r2SCAN+SOC predicts that a (110)-oriented AuGeP<sub>2</sub> surface [I-42d] (3.9 Å film) has an electronic DOS in a window of about ±0.2 eV centered on the Fermi energy of 0.642 states/eV per atom. MS2 gives the (110) surface of BiNbO4 [Cmc21] (3.8 Å film) an ionization energy of 7.08 eV. DFT (r2SCAN) gives a (110)-oriented ZnAg<sub>3</sub>Y<sub>4</sub> surface [P4/mmm] (7.5 Å film) (remark: doubtful) an electronic DOS in a window of about ±0.2 eV centered on the Fermi energy of 0.869 states/eV per atom. MS0 predicts that Pt substituting for Ru in Mo2Ru3Ni3 [P-6m2] (1 in 9) (remark: doubtful: it includes the strain energy of another functional's geometry) has a substitution energy E<sub>sub</sub> of -0.74 eV. DFT (r2SCAN) gives Co<sub>2</sub>Ir<sub>3</sub> [R-3m] a magnetic moment per atom of 0.88 μ_B/atom. DFT (PBEsol) predicts that a Sb atom occupying a Sn lattice site in ordered Sn<sub>0.125</sub>Si<sub>0.875</sub> [I-42m] (1 in 4) has a substitution energy E<sub>sub</sub> of 0.44 eV. DFT (PBEsol) predicts that InLa<sub>4</sub>Te<sub>3</sub> [I4/mmm] has a bulk modulus B<sub>0</sub> of 57 GPa. DFT (PBEsol) predicts that a Co atom occupying a Pd lattice site in Ni<sub>7</sub>Pd<sub>2</sub>La<sub>3</sub> [C2/m] (1 in 6) has an electronic DOS in a window of about ±0.4 eV centered on the Fermi energy of 0.833 states/eV per atom, a spin polarization P close to the Fermi level of -13.39 %, a total spin magnetic moment of the cell of 1.984 μB and a largest local magnetic moment (spin contribution) of 1.128 μB. DFT (r2SCAN) predicts that Fe4PtNi [Pmmm] (remark: doubtful: it relaxed to a cell whose proportions differ from the given one's by over 8%) has a volume per atom of 12.5 A^3/atom. hybrid DFT (HSE06) predicts that a neutral Zn self-interstitial in Zn<sub>4</sub>Cd<sub>4</sub>Se<sub>7</sub>Te [Pmm2] (32-atom cell) has a calculated largest E<sub>g</sub> near the Fermi energy of 0.918 eV and a calculated gap between the highest occupied and lowest unoccupied levels of 0.398 eV. DFT (r2SCAN) predicts that a neutral vacancy on the O sublattice in NbPbO<sub>3</sub> [Pm-3m] (40-atom cell) has a mean outward displacement of first-shell atoms from the defect site of -0.070 Å and a maximum change in position of a host atom of 0.331 Å. r2SCAN+D3(BJ)-ATM+SOC gives an Au atom occupying a Zn lattice site in SnZn<sub>2</sub>Ag<sub>2</sub> [P4/mbm] (1 in 12) an electronic DOS in a window of about ±0.4 eV centered on the Fermi energy of 0.276 states/eV per atom. hybrid DFT (HSE06) predicts that TlCsSe<sub>2</sub> [I4/mcm] has a c<sub>44</sub> of 6.78 GPa, a Poisson's ratio from the Hill-averaged bulk and shear moduli of 0.272, a polycrystalline P-wave velocity of 2.254 km/s, a v<sub>t</sub> (polycrystal) of 1.262 km/s and a Debye temperature Θ<sub>D</sub> from the average sound velocity of 127.5 K. BEEF-vdW predicts that WTaS<sub>2</sub>Se<sub>2</sub> [R3m] has an electronic DOS in a window of about ±0.4 eV centered on the Fermi energy of 0.365 states/eV per atom. DFT (PBEsol) predicts that neutral antisite vanadium on the Ti sublattice in V<sub>5</sub>TiSb<sub>2</sub> [P-4m2] (32-atom cell) has an electronic DOS in a window of about ±0.4 eV centered on the Fermi energy of 1.069 states/eV per atom. DFT (r2SCAN) predicts that a neutral vacancy on the O sublattice (site 2 of 2) in Al<sub>2</sub>BiTiO<sub>6</sub> [R3] (40-atom cell) has a spin polarization P close to the Fermi level of 98.46 %, a total spin magnetic moment of the cell of 4 μB and a largest local magnetic moment (spin contribution) of 0.770 μB. DFT (r2SCAN) predicts that Al<sub>4</sub>NiLaGe<sub>2</sub> [R-3m] has a volume per atom of 19.5 A^3/atom. hybrid DFT (HSE06) predicts that CoNi4Cu2 [C2/m] (remark: doubtful: the cell isn't fully relaxed) has an electronic DOS in a window of about ±0.4 eV centered on the Fermi energy of 0.280 states/eV per atom, a spin polarization P close to the Fermi level of -25.93 %, a largest local magnetic moment (spin contribution) of 2.151 μB and a Co<sub>5</sub>Cu<sub>2</sub>–Ni<sub>5</sub>Cu<sub>2</sub> mixing energy (C2/m endmembers as reference) of -3.647 meV per atom. PBEsol+SOC gives MgSc2Si2 [P4/mbm] an electronic DOS in a window of about ±0.4 eV centered on the Fermi energy of 0.407 states/eV per atom. DFT (r2SCAN) predicts that neutral antisite Ta on the Al sublattice in AlWTa<sub>2</sub> [P4/mmm] (32-atom cell) has an electronic DOS in a window of about ±0.4 eV centered on the Fermi energy of 0.548 states/eV per atom. DFT (PBEsol) gives a Li atom occupying a Ni lattice site in NiFeZr<sub>4</sub> [I422] (1 in 4) a substitution energy E<sub>sub</sub> of 2.15 eV. hybrid DFT (HSE06) gives the (010) surface of Sr2ZrO4 [Pbam] (5.1 Å film) an ionization energy of 4.94 eV. BEEF-vdW predicts that a two-dimensional (2D) nanosheet of Mo<sub>2</sub>NbSSe<sub>5</sub> [Cm] (1 layer) has a calculated energy band gap of 0.00 eV. optB86b-vdW predicts that rock-salt titanium carbide has an electronic DOS in a window of about ±0.4 eV centered on the Fermi energy of 0.163 states/eV per atom. DFT (PBEsol) gives an O atom occupying a N lattice site (site 1 of 3) in MoSr<sub>2</sub>BaN<sub>4</sub> [Pmn2<sub>1</sub>] (1 in 16) a total spin magnetic moment of the cell of 0.968 μB and a largest local magnetic moment (spin contribution) of 0.150 μB. DFT (PBEsol) gives a neutral vacancy on the Ge sublattice in ordered Si<sub>0.5</sub>Ge<sub>0.125</sub>Sn<sub>0.375</sub> [Pmm2] (32-atom cell) an electronic DOS in a window of about ±0.4 eV centered on the Fermi energy of 0.219 states/eV per atom. hybrid DFT (HSE06) gives a (100)-oriented CoLaSb<sub>2</sub> surface [P4/nmm] (8.7 Å film) a magnetic moment per atom of 0.44 μ_B/atom. DFT (r2SCAN) predicts that Ga<sub>2</sub>ZnMn<sub>5</sub> [I4/mmm] (remark: doubtful) has a lowest optical phonon frequency at Γ (imaginary shown as negative) of 123.1 cm⁻¹. DFT (LDA) gives a neutral vacancy on the O sublattice in Nb<sub>4</sub>SrLi<sub>3</sub>O<sub>12</sub> [Im-3] (40-atom cell, from the pure elements) (remark: doubtful: it includes the strain energy of another functional's geometry) a defect formation energy of 6.84 eV. DFT (PBEsol) gives a thin film exposing the (100) face of NbTa<sub>6</sub> (about 10 Å thick ({210} on the underlying cubic axes)) a work function of 4.18 eV. SevenNet-l3i5 (machine-learned potential) predicts that Mo<sub>2</sub>W<sub>3</sub>Nb<sub>4</sub> [P-3m1] has a shear modulus (VRH average) of 48.86 GPa, an E<sub>VRH</sub> of 136.6 GPa, a c<sub>11</sub> of 298.2 GPa, a c<sub>12</sub> of 200.6 GPa, a c<sub>13</sub> of 189.4 GPa and a c<sub>33</sub> of 260.2 GPa. PET-OMAD-S (machine-learned potential) gives a (100)-oriented Al<sub>6</sub>NiCo<sub>5</sub> surface [P2/m] (6.0 Å film) a surface energy of 2.20 J/m^2.